Calculated properties

TaCr2 (Fd-3m), r2SCAN structure by r2SCAN + Boltzmann transport with a constant mean free path (remark: this method missed its lab check) -> normal Hall coefficient at 295 K (low field, negative for n-type conduction) 0.896 ×10⁻¹⁰ m³/C
an isolated pair of neutral Te and Lu atoms, lowest electronic state found, relative to the separate atoms by scalar-relativistic ωB97M-V (remark: not checked against measurements) -> pair interaction energy at an interatomic distance of 1.5 Å 37.58 eV, pair interaction energy at an interatomic distance of 1.6 Å 25.11 eV, pair interaction energy at an interatomic distance of 1.8 Å 9.820 eV, pair interaction energy at an interatomic distance of 2 Å 2.102 eV, pair interaction energy at an interatomic distance of 2.2 Å -1.659 eV, pair interaction energy at an interatomic distance of 2.4 Å -3.246 eV